Calculated properties

| compound | space group | case | theory | result | lab value |
|---|---|---|---|---|---|
| orthorhombic hafnium tungsten titanium oxide HfW<sub>2</sub>TiO<sub>8</sub> | Cmmm | - | GGA-PBE | calculated band gap 0.00 eV | - |
| orthorhombic Cs<sub>2</sub>Pb<sub>2</sub>Cl<sub>5</sub>Br | Cmmm | - | HSE06@PBE | calculated E<sub>g</sub> (direct) 2.558 eV | - |
| Li2CdPb | Fm-3m | - | GGA-PBE | single-crystal elastic constant C44 30.77 GPa; Poisson's ratio (Hill) 0.288 | - |
| trigonal C<sub>5</sub>Si | P3m1 | +1.5% biaxial strain in the (0001) plane | non-SCC DFTB+LJ (tight binding) | hole conductivity effective mass (directional harmonic mean) 0.503 m₀; elastic strain energy 5.946 meV atom⁻¹; average in-plane stress (tensile positive) 7.950 GPa | - |
| trigonal HfNb<sub>2</sub>CN<sub>2</sub> | P3m1 | - | GGA-PBEsol | electronic density of states near the Fermi level (within about 0.2 eV) 0.393 states/eV per atom | - |
| cubic strontium titanium oxide | - | - | HSEsol | calculated E<sub>g</sub> (direct) 3.577 eV | smallest direct gap 3.75 eV (cubic perovskite) |
| Sb<sub>2</sub>S<sub>3</sub> (antimony(III) sulfide) | - | sheet, -1.6% uniaxial strain along a shortest lattice vector | HSE06@PBE | CBM depth below vacuum 4.91 eV | - |
| cubic Laves phase NbCo<sub>2</sub> | - | +1.5% biaxial strain in the (001) plane | PET-OMat-S (machine-learned potential) | elastic strain energy 5.798 meV atom⁻¹; average in-plane stress (tensile positive) 4.717 GPa | - |